formula & system & functional & remark & result \\
\hline
beta-gallium sesquioxide & nitrogen–gallium defect pair (N_O–Ga_i), charge 0, on the O site with 3 Ga at 1.84 to 1.94 Å, atom: Ga with 3 O at 1.88 to 2.15 Å, 1 N at 1.93 Å and 1 Ga at 2.23 Å, part of the defect & PBEsol ΔSCF on r2SCAN geometries & such values missed their lab check, which had only other elements & Ga 2p BE shift referenced to the mean over Ga sites in the pristine host -0.78 eV \\
InGaZnO4 (amorphous) & Ga atom (with a share of the trapped electrons; neighbours O at 1.84, 1.91 and 1.91 Å; nearest metal In at 2.64 Å; 1.71 Å from the defect) at an O vacancy holding one H (charge -1; as H on metal; the missing O was bonded to 1 In, 1 Ga and 1 Zn; nearest metals In at 1.6 Å, Ga at 1.7 Å, Zn at 2.5 Å, Zn at 2.7 Å and Ga at 3.7 Å) & r2SCAN ΔSCF & not checked against measurements; a learned potential made the glass; metals trap two of the electrons, and in HSE06 such forms are almost never as stable as charge +1; without the cell's charged background, about 0.2 eV higher per unit of positive charge & Ga 2p XPS binding energy shift vs. the mean over Ga atoms in the defect-free film -0.14 eV \\